First-principles data

DFT (LDA) gives cubic Pt₃Al (+0.8% (110) biaxial strain) a V/N of 14.4 Å³/atom. hybrid DFT (HSE06) gives Pd₄Au (Immm) a mean density of states in a window of roughly ±0.2 eV centred on E_F of 0.959 states/eV per atom.